DFT results

With RPBE, we obtain for θ-CuAl2 (101)[010] STGB containing Co substituted for Cu (1.08 solute atoms per nm²) (remark: not checked against measurements; a lower structure of the clean boundary exists) a minimum E_seg with respect to an equivalent bulk CuAl2 site (negative if bound) of -0.19 eV.